First-principles data

[ωB97M-V//ωB97X-D3(BJ)] gas-phase dissociative ionization e⁻ + PMe2(NCO) → PMe2 + NCO⁺ + 2 e⁻ (remark: not checked against measurements): thermodynamic threshold energy at 0 K = 15.58 eV
[B2GP-PLYP-D3(BJ)//ωB97X-D3(BJ)] dissociative electron ionisation of an isolated RuH₂(CO) molecule into RuH(CO)⁺, atomic hydrogen and 2 outgoing electrons (remark: not checked against measurements): thermodynamic threshold energy at 0 K = 11.03 eV
[B2GP-PLYP-D3(BJ)//ωB97X-D3(BJ)] gas-phase dissociative electron attachment e⁻ + AlMe(NCO) → Al(NCO)⁻ + CH3 (remark: not checked against measurements): thermodynamic threshold energy at 0 K = 1.31 eV
[CCSD(T)//ωB97X-D3(BJ)] the gas-phase dissociative electron attachment e⁻ + InMe2(NH2) → InMe(NH2) + CH3⁻ (remark: not checked against measurements): thermodynamic threshold energy at 0 K = 2.69 eV
[PBE0-D3(BJ)//ωB97X-D3(BJ)] gas-phase reaction e + SnF₂Cl₂ → SnF₂Cl + Cl⁺ + 2e (remark: not checked against measurements): thermodynamic threshold energy at 0 K = 16.47 eV
[B2GP-PLYP-D3(BJ)//ωB97X-D3(BJ)] dissociative ionization of gaseous MgS by electron impact to form Mg⁺ + S + 2 e⁻ (remark: not checked against measurements): thermodynamic threshold energy at 0 K = 9.62 eV
[CCSD(T)//ωB97X-D3(BJ)] gas-phase reaction e + SrBr₂ → SrBr + Br⁺ + 2e (remark: not checked against measurements): thermodynamic threshold energy at 0 K = 15.96 eV
[r2SCAN-D4//ωB97X-D3(BJ)] gas-phase dissociative electron attachment e⁻ + InH2(NMe2) → InH2 + NMe2⁻ (remark: not checked against measurements): thermodynamic threshold energy at 0 K = 2.06 eV
[r2SCAN-D4//ωB97X-D3(BJ)] the gas-phase dissociative ionization e⁻ + AlMe2(SiCl3) → AlMe2 + SiCl3⁺ + 2 e⁻ (remark: not checked against measurements): thermodynamic threshold energy at 0 K = 10.91 eV
[B2GP-PLYP-D3(BJ)//ωB97X-D3(BJ)] gas-phase dissociative electron attachment e⁻ + MoO2(OMe) → MoO2⁻ + OCH3 (remark: not checked against measurements): thermodynamic threshold energy at 0 K = 2.67 eV
[ωB97M-V//ωB97X-D3(BJ)] the gas-phase ion-pair formation e⁻ + ZnEt2(py) → ZnEt(py)⁺ + C2H5⁻ + e⁻, py: pyridine (remark: not checked against measurements): thermodynamic threshold energy at 0 K = 7.67 eV
[ωB97M-V//ωB97X-D3(BJ)] the gas-phase dissociative electron attachment e⁻ + Hf(tBu)Cl3 → Hf(tBu)Cl2⁻ + Cl (remark: not checked against measurements): thermodynamic threshold energy at 0 K = 4.47 eV
[PBE0-D3(BJ)//ωB97X-D3(BJ)] the gas-phase ion-pair formation e⁻ + MoCl5(NMe3) → MoCl5⁻ + NMe3⁺ + e⁻ (remark: not checked against measurements): thermodynamic threshold energy at 0 K = 4.32 eV
[B2GP-PLYP-D3(BJ)//ωB97X-D3(BJ)] gas-phase dissociative ionization e⁻ + SiH(NMe2) → Si(NMe2)⁺ + H + 2 e⁻ (remark: not checked against measurements): thermodynamic threshold energy at 0 K = 9.47 eV
[PBE0-D3(BJ)//ωB97X-D3(BJ)] the gas-phase ion-pair formation e⁻ + 4-MeOC6H4NH2 → C7H7O⁺ (SMILES COc1cc[c]cc1) + NH2⁻ + e⁻, parent molecule: 4-methoxyaniline (remark: not checked against measurements; a ground state's spin is unsure): thermodynamic threshold energy at 0 K = 11.86 eV
[CCSD(T)//ωB97X-D3(BJ)] gas-phase dissociative ionization e⁻ + SiCl3(OMe) → SiCl3 + OCH3⁺ (rearranged) + 2 e⁻ (remark: not checked against measurements): thermodynamic threshold energy at 0 K = 12.27 eV